Calculated properties

[r2SCAN+rVV10] isolated slab with 6 metal-atom layers built from bulk ferroelectric Pca21 HfO2 in the (001) orientation, polar direction c, O exchanged for NH at a coverage of 2 per 26 Å² per face, face signs follow the as-cut polarization (remark: not checked against measurements): total energy of the corresponding bulk phase relative to the bulk m-phase (P21/c) = 44.8 meV per cation
[r2SCAN on r2SCAN+rVV10 geometries] nonpolar o-phase (Pbcn) ZrO2 (100) film with 6 layers of metal ions and vacuum on both sides, indexed in a 5.0 × 5.6 × 5.2 Å basis, double-sided H2O adsorption, 1 per side per 29 Å² cell (remark: not checked against measurements): total energy of the corresponding bulk phase relative to the bulk m-phase (P21/c) = 125.9 meV per cation
[one-shot HSE06 on r2SCAN+rVV10 orbitals and geometries] t-Hf0.5Zr0.5O2 (110) slab in vacuum (P42/nmc, 6 cation layers), 3.6 x 3.6 x 5.2 Å reference cell for hkl, interleaved Hf and Zr planes, top and bottom surfaces each with 1 HF adsorbed per 26 Å² cell (remark: not checked against measurements): total energy of the corresponding bulk phase relative to the bulk m-phase (P21/c) = 125.9 meV per cation